formula; symmetry; case; theory; remark; result
PdAgO3; Cmmm; neutral O vacancy defect (3-fold site), 30-atom simulation cell, with respect to the elemental phases; DFT (PBEsol); -; defect formation enthalpy ΔHf 1.46 eV
CaMg6In4; P-6m2; -; DFT (r2SCAN); -; average DOS within approximately ±0.4 eV of the Fermi level 0.338 states/eV per atom
TaMoFe4(10-10) surface; P-3m1; 4.0 Å thick film; PBEsol+DMFT; -; "long-time d-shell moment in the paramagnet (maximum over sites) 1.476 μB; instantaneous d-shell moment (maximum over sites) 2.256 μB; effective mass enhancement 2.456"
beta-As2Te3; R-3m; free-standing 2D crystal, 2-layer; rVV10; -; me* 0.06 mₑ
YTaGe; I4/mmm; neutral Ta vacancy defect, 30-atom simulation cell, with respect to the elemental phases; PET-OMAD-S (machine-learned potential); -; defect formation enthalpy ΔHf 2.21 eV
YFe4Ni8; C2/m; neutral Fe-on-Ni antisite (14-fold site), 26-atom cell, from the pure elements; N12; doubtful: it includes the strain energy of another functional's geometry; defect formation enthalpy ΔHf 0.06 eV
BaFeNiP2O8; R3; -; DFT (PBEsol); -; heat of formation -2.11 eV per atom
Mg3Ir2RhGa3; P-62m; -; PBEsol+DMFT; -; theoretical bandgap 0.00 eV